Simulation summary

Calculations on AlBNAs in P3m1, trigonal with rev-vdW-DF2 yield a theoretical density of 3.554 g/cm³, a ⟨dNN⟩ of 1.961 angstrom, a unit-cell parameter a of 2.971 angstrom, a unit-cell edge length c of 15.49 angstrom and a ⟨dNN⟩ (As site, 3-fold coordination) of 2.339 angstrom.

Calculations on Mn3Ru3In2C2 in P-4m2, tetragonal with DFT (PBEsol) yield a computed energy band gap of 0.0 eV.